{"compound": "HgI3", "space_group": "C2", "method": "r²SCAN", "frequency of the lowest Γ-point optical mode (negative values denote imaginary frequencies) [cm-1]": 17.67, "orientationally averaged electronic relative permittivity ε_r,∞": 5.072, "orientationally averaged refractive index in the long-wavelength limit": 2.252}
{"compound": "rutile GeO2", "space_group": "P42/mnm", "method": "HISS", "calculated bandgap [eV]": 5.08, "measured": "band gap 4.68 eV (rutile)"}